## Fe6SiGe in P4/mmm
DFT-PBEsol results
mixing energy relative to Fe₃Ge and Fe₃Si in the Fm3̄m structure: 1.983 meV atom⁻¹